* gallium indium oxide (GaInO3) in R-3, #148, (0001) surface, 9.4 Å thick: r²SCAN electron affinity 4.0 eV